crystal	space group	theory	remark	bulk-to-shear modulus ratio	longitudinal speed of sound [km s⁻¹]	shear sound velocity [km s⁻¹]	average sound speed v_avg [km s⁻¹]	θ_D [K]	minimum phonon thermal conductivity [W/mK]
tetragonal CrMn₃Co₄	I4/mmm, #139	DFT (r2SCAN)	metallic, and in good metals electrons carry most of the heat	1.53	6.15	3.63	4.03	526	1.4
rhombohedral Ca₃Pd₇Ag₂	R3̄m, #166	DFT (r2SCAN)	metallic, and in good metals electrons carry most of the heat	2.79	4.44	2.19	2.46	275	0.69
tetragonal MgZr₄Rh₅	P4/mmm, #123	DFT (r2SCAN)	metallic, and in good metals electrons carry most of the heat	4.97	4.77	1.90	2.15	248	0.72
orthorhombic ScNb₂C₃	Pnma, #62	DFT (r2SCAN)	metallic, and in good metals electrons carry most of the heat	1.32	9.12	5.60	6.18	815	2.2
monoclinic La₃InSn₃	C2/m, #12	DFT (r2SCAN)	metallic, and in good metals electrons carry most of the heat	2.04	3.73	2.03	2.26	215	0.44
TaNb14Rh	P4/mmm	DFT (r2SCAN)	metallic, and in good metals electrons carry most of the heat	3.80	5.18	2.29	2.58	295	0.80
cubic Sr₄Zn₆F₁₉	I23, #197	DFT (r2SCAN)	metallic, and in good metals electrons carry most of the heat	2.25	4.70	2.49	2.78	352	0.97
tetragonal La₂Nb₂Ge₂N	I4/mmm, #139	DFT (r2SCAN)	-	1.77	5.07	2.87	3.20	345	0.79
orthorhombic Sc₃Sb₂Se	Immm, #71	DFT (r2SCAN)	metallic, and in good metals electrons carry most of the heat	1.60	5.06	2.95	3.27	339	0.74
Zr4C3P	R-3m	DFT (r2SCAN)	metallic, and in good metals electrons carry most of the heat	1.38	7.95	4.83	5.33	653	1.7
Ba2Zn4Al3Sn	P-4m2	DFT (r2SCAN)	metallic, and in good metals electrons carry most of the heat	1.67	4.20	2.42	2.69	281	0.62
triclinic C₁₂H₁₂N₁₀NiO₄S₂	P1̄, #2	r2SCAN+rVV10	-	2.61	3.81	1.92	2.15	289	0.87